Calculated properties

compound	space group	functional	ω$_{log}$ [meV]	λ$_L$ (clean limit) [nm]	coherence length ξ of the defect-free superconductor [nm]	relative spread of the superconducting gap Δ$_k$ across the Fermi surface [%]	λ$_{ep}$⟨(ħω)²⟩ [meV²]
ReTc$_3$	Pm-3m, no. 221	PBEsol	17.3	29	28	45	383
C15 ThMg$_2$	-	PBEsol	7.0	67	260	51	73